Computed values

P21/c ZrO2 with 12.5% of the cations replaced by Te, unstressed, disorder represented by a single Zr28Te4O64 quasirandom cell by r²SCAN (remark: not checked against measurements) => shortest pseudocubic lattice parameter 5.196 Å, intermediate pseudocubic lattice constant 5.225 Å, longest pseudocubic lattice parameter 5.398 Å
P21/c ZrO2 with 6.25% of the cations replaced by Ge, epitaxially strained to the (111) plane of the polar phase at +3% biaxial strain, in its own lowest-energy orientation, single Zr30Ge2O64 SQS by GGA-PBEsol (remark: not checked against measurements) => shortest pseudocubic lattice parameter 4.979 Å, intermediate pseudocubic lattice constant 5.176 Å, longest pseudocubic lattice parameter 5.318 Å
P21/c Hf0.5Zr0.5O2 with 18.8% of the cations replaced by Ti, unstressed, disorder represented by a single Hf13Zr13Ti6O64 quasirandom cell by r²SCAN (remark: not checked against measurements) => shortest pseudocubic lattice parameter 5.080 Å, intermediate pseudocubic lattice constant 5.143 Å, longest pseudocubic lattice parameter 5.291 Å
(Gd, Ce)-codoped ZrO2 in the antipolar Pbca structure (6.25% and 3.12% cation substitution, respectively, with compensating vacancies at 1.56% of O sites), unstressed, disorder represented by a single Zr29Gd2CeO63 quasirandom cell by r²SCAN (remark: not checked against measurements) => shortest pseudocubic lattice parameter 5.088 Å, intermediate pseudocubic lattice constant 5.150 Å, longest pseudocubic lattice parameter 5.292 Å
cerium-doped ZrO2, antipolar orthorhombic phase (Pbca), dopant concentration 6.25% of cation sites, epitaxially strained to the (001) plane of the polar phase at 0% biaxial strain, in its own lowest-energy orientation, single Zr30Ce2O64 SQS by r²SCAN (remark: not checked against measurements) => shortest pseudocubic lattice parameter 5.076 Å, intermediate pseudocubic lattice constant 5.098 Å, longest pseudocubic lattice parameter 5.305 Å
P21/c Hf0.5Zr0.5O2 with 6.25% of the cations replaced by Ti, epitaxially strained to the (001) plane of the polar phase at -1% biaxial strain, in its own lowest-energy orientation, single Hf15Zr15Ti2O64 SQS by DFT-LDA (remark: not checked against measurements) => shortest pseudocubic lattice parameter 4.926 Å, intermediate pseudocubic lattice constant 5.134 Å, longest pseudocubic lattice parameter 5.245 Å
Ni-doped m-Hf0.5Zr0.5O2 (P21/c), 9.38 cat% Ni, with 4.69% compensating O vacancies, unstressed, disorder represented by a single Zr15Hf14Ni3O61 quasirandom cell by r²SCAN (remark: not checked against measurements) => shortest pseudocubic lattice parameter 5.144 Å, intermediate pseudocubic lattice constant 5.168 Å, longest pseudocubic lattice parameter 5.314 Å
non-polar orthorhombic HfO2 (space group Pbcn) doped with 3.12 cat.% Ba and charge-balanced by oxygen vacancies on 1.56% of oxygen sites, epitaxially strained to the (001) plane of the polar phase at +1% biaxial strain, in its own lowest-energy orientation, single Hf31BaO63 SQS by r²SCAN (remark: not checked against measurements) => shortest pseudocubic lattice parameter 5.083 Å, intermediate pseudocubic lattice constant 5.322 Å, longest pseudocubic lattice parameter 5.598 Å
Sc-doped m-HfO2 (P21/c), 6.25 cat% Sc, with 1.56% compensating O vacancies, unstressed, disorder represented by a single Hf30Sc2O63 quasirandom cell by DFT-LDA (remark: not checked against measurements) => shortest pseudocubic lattice parameter 5.055 Å, intermediate pseudocubic lattice constant 5.133 Å, longest pseudocubic lattice parameter 5.216 Å
Hf0.5Zr0.5O2, tetragonal, S.G. P42/nmc, cation sites 6.25% Lu and 6.25% Ta, unstressed, disorder represented by a single Hf14Zr14Lu2Ta2O64 quasirandom cell by GGA-PBEsol (remark: not checked against measurements) => shortest pseudocubic lattice parameter 5.061 Å, intermediate pseudocubic lattice constant 5.070 Å, longest pseudocubic lattice parameter 5.176 Å
tetragonal P42/nmc Hf0.5Zr0.5O2 with Sr substituting 3.12% of the cation sites and charge-compensating vacancies on 1.56% of the O sites, epitaxially strained to the (001) plane of the polar phase at -2% biaxial strain, in its own lowest-energy orientation, single Zr16Hf15SrO63 SQS by DFT-LDA (remark: not checked against measurements) => shortest pseudocubic lattice parameter 4.903 Å, intermediate pseudocubic lattice constant 5.103 Å, longest pseudocubic lattice parameter 5.135 Å
HfO2:Gd,Ce (P21/c monoclinic), Gd on 6.25% and Ce on 3.12% of cation sites, compensating vacancies on 1.56% of O sites, unstressed, disorder represented by a single Hf29Gd2CeO63 quasirandom cell by DFT-LDA (remark: not checked against measurements) => shortest pseudocubic lattice parameter 5.081 Å, intermediate pseudocubic lattice constant 5.168 Å, longest pseudocubic lattice parameter 5.231 Å
monoclinic HfO2 (P21/c) alloyed with Al and V at 3.12% and 3.12% of the metal sites, respectively, unstressed, disorder represented by a single Hf30AlVO64 quasirandom cell by DFT-LDA (remark: not checked against measurements) => shortest pseudocubic lattice parameter 5.030 Å, intermediate pseudocubic lattice constant 5.109 Å, longest pseudocubic lattice parameter 5.211 Å
tetragonal P42/nmc Hf0.5Zr0.5O2 with Ge substituting 6.25% of the cations, epitaxially strained to the (111) plane of the polar phase at -3% biaxial strain, in its own lowest-energy orientation, single Hf15Zr15Ge2O64 SQS by r2SCAN+rVV10 (remark: not checked against measurements; the tetragonal cell is distorted, and is tetragonal only on average) => shortest pseudocubic lattice parameter 5.041 Å, intermediate pseudocubic lattice constant 5.048 Å, longest pseudocubic lattice parameter 5.253 Å
Sr-doped m-ZrO2 (P21/c), 3.12 cat% Sr, with 1.56% compensating O vacancies, unstressed, disorder represented by a single Zr31SrO63 quasirandom cell by GGA-PBEsol (remark: not checked against measurements) => shortest pseudocubic lattice parameter 5.139 Å, intermediate pseudocubic lattice constant 5.223 Å, longest pseudocubic lattice parameter 5.308 Å
La-doped m-HfO2 (P21/c), 12.5 cat% La, with 3.12% compensating O vacancies, unstressed, disorder represented by a single Hf28La4O62 quasirandom cell by r2SCAN+rVV10 (remark: not checked against measurements) => shortest pseudocubic lattice parameter 5.176 Å, intermediate pseudocubic lattice constant 5.231 Å, longest pseudocubic lattice parameter 5.325 Å
P21/c ZrO2 with 6.25% of the cations replaced by Si, epitaxially strained to the (111) plane of the polar phase at -1% biaxial strain, in its own lowest-energy orientation, single Zr30Si2O64 SQS by r²SCAN (remark: not checked against measurements; the monoclinic phase is strongly distorted) => shortest pseudocubic lattice parameter 5.056 Å, intermediate pseudocubic lattice constant 5.224 Å, longest pseudocubic lattice parameter 5.421 Å
ZrO2:Ca (Pca2₁, 3.12% cation-site substitution, 1.56% of O sites vacant for charge balance), epitaxially strained to the (001) plane of the polar phase at 0% biaxial strain, in its own lowest-energy orientation, single Zr31CaO63 SQS by GGA-PBEsol (remark: not checked against measurements) => shortest pseudocubic lattice parameter 5.055 Å, intermediate pseudocubic lattice constant 5.090 Å, longest pseudocubic lattice parameter 5.259 Å
polar orthorhombic (Pca21) HfO2 with Mg on 3.12% of the cation sites and compensating vacancies on 1.56% of the O sites, clamped to the polar phase's (001) plane at 0% biaxial strain, in its own lowest orientation, one quasi-random Hf31MgO63 cell by r2SCAN+rVV10 (remark: not checked against measurements) => shortest pseudocubic lattice parameter 5.015 Å, intermediate pseudocubic lattice constant 5.055 Å, longest pseudocubic lattice parameter 5.223 Å
antipolar orthorhombic (Pbca) ZrO2, clamped to the polar phase's (111) plane at -2% biaxial strain, in its own lowest orientation by DFT-LDA (remark: not checked against measurements) => shortest pseudocubic lattice parameter 4.959 Å, intermediate pseudocubic lattice constant 4.995 Å, longest pseudocubic lattice parameter 5.171 Å
Al-doped m-HfO2 (P21/c), 6.25 cat% Al, with 1.56% compensating O vacancies, epitaxially strained to the (111) plane of the polar phase at -1% biaxial strain, in its own lowest-energy orientation, single Hf30Al2O63 SQS by DFT-LDA (remark: not checked against measurements; the monoclinic phase is strongly distorted) => shortest pseudocubic lattice parameter 4.987 Å, intermediate pseudocubic lattice constant 5.071 Å, longest pseudocubic lattice parameter 5.269 Å
tetragonal P42/nmc Hf0.5Zr0.5O2 with Co substituting 9.38% of the cation sites and charge-compensating vacancies on 4.69% of the O sites, unstressed, disorder represented by a single Zr15Hf14Co3O61 quasirandom cell by DFT-LDA (remark: not checked against measurements) => shortest pseudocubic lattice parameter 5.010 Å, intermediate pseudocubic lattice constant 5.019 Å, longest pseudocubic lattice parameter 5.093 Å
La-doped m-Hf0.5Zr0.5O2 (P21/c), 6.25 cat% La, with 1.56% compensating O vacancies, epitaxially strained to the (111) plane of the polar phase at 0% biaxial strain, in its own lowest-energy orientation, single Hf15Zr15La2O63 SQS by DFT-LDA (remark: not checked against measurements; the monoclinic phase is strongly distorted) => shortest pseudocubic lattice parameter 4.903 Å, intermediate pseudocubic lattice constant 5.035 Å, longest pseudocubic lattice parameter 5.255 Å
antipolar orthorhombic (Pbca) ZrO2 with Ce on 18.8% of the cation sites, stress-free, one quasi-random Zr26Ce6O64 cell by DFT-LDA => shortest pseudocubic lattice parameter 5.085 Å, intermediate pseudocubic lattice constant 5.112 Å, longest pseudocubic lattice parameter 5.248 Å
t-phase (P42/nmc) Hf0.5Zr0.5O2 with La and Y dopants on 3.12% and 3.12% of the cation sites and compensating vacancies on 1.56% of the O sublattice, unstressed, disorder represented by a single Hf15Zr15LaYO63 quasirandom cell by r2SCAN+rVV10 (remark: not checked against measurements; the tetragonal cell is distorted, and is tetragonal only on average) => shortest pseudocubic lattice parameter 5.093 Å, intermediate pseudocubic lattice constant 5.100 Å, longest pseudocubic lattice parameter 5.206 Å
Ba:ZrO2 in the antipolar Pbca phase, 3.12 cation% Ba, with compensating V_O on 1.56% of O sites, epitaxially strained to the (111) plane of the polar phase at -2% biaxial strain, in its own lowest-energy orientation, single Zr31BaO63 SQS by DFT-LDA (remark: not checked against measurements) => shortest pseudocubic lattice parameter 4.964 Å, intermediate pseudocubic lattice constant 5.031 Å, longest pseudocubic lattice parameter 5.190 Å
tetragonal (P42/nmc) Hf0.5Zr0.5O2 with Mg on 3.12% of the cation sites and compensating vacancies on 1.56% of the O sites, clamped to the polar phase's (001) plane at 0% biaxial strain, in its own lowest orientation, one quasi-random Zr16Hf15MgO63 cell by r²SCAN (remark: not checked against measurements) => shortest pseudocubic lattice parameter 5.049 Å, intermediate pseudocubic lattice constant 5.081 Å, longest pseudocubic lattice parameter 5.258 Å
tetragonal (P42/nmc) HfO2 with Al on 6.25% of the cation sites and Ta on 6.25% of the cation sites, clamped to the polar phase's (001) plane at +2% biaxial strain, in its own lowest orientation, one quasi-random Hf28Al2Ta2O64 cell by r²SCAN (remark: not checked against measurements; the tetragonal cell is distorted, and is tetragonal only on average) => shortest pseudocubic lattice parameter 5.032 Å, intermediate pseudocubic lattice constant 5.091 Å, longest pseudocubic lattice parameter 5.362 Å
In-doped m-Hf0.5Zr0.5O2 (P21/c), 12.5 cat% In, with 3.12% compensating O vacancies, unstressed, disorder represented by a single Hf14Zr14In4O62 quasirandom cell by DFT-LDA (remark: not checked against measurements) => shortest pseudocubic lattice parameter 5.103 Å, intermediate pseudocubic lattice constant 5.144 Å, longest pseudocubic lattice parameter 5.258 Å
t-phase (P42/nmc) ZrO2 with Gd and Ge dopants on 6.25% and 3.12% of the cation sites and compensating vacancies on 1.56% of the O sublattice, unstressed, disorder represented by a single Zr29Gd2GeO63 quasirandom cell by HSE (remark: not checked against measurements) => shortest pseudocubic lattice parameter 5.100 Å, intermediate pseudocubic lattice constant 5.100 Å, longest pseudocubic lattice parameter 5.177 Å
tetragonal P42/nmc HfO2 with Gd substituting 6.25% of the cation sites and charge-compensating vacancies on 1.56% of the O sites, unstressed, disorder represented by a single Hf30Gd2O63 quasirandom cell by r²SCAN (remark: not checked against measurements; the tetragonal cell has distorted in this method) => shortest pseudocubic lattice parameter 5.112 Å, intermediate pseudocubic lattice constant 5.113 Å, longest pseudocubic lattice parameter 5.176 Å
polar orthorhombic (Pca21) HfO2 with Sr on 3.12% of the cation sites and compensating vacancies on 1.56% of the O sites, clamped to the polar phase's (111) plane at +1% biaxial strain, in its own lowest orientation, one quasi-random Hf31SrO63 cell by r²SCAN (remark: not checked against measurements) => shortest pseudocubic lattice parameter 5.056 Å, intermediate pseudocubic lattice constant 5.099 Å, longest pseudocubic lattice parameter 5.283 Å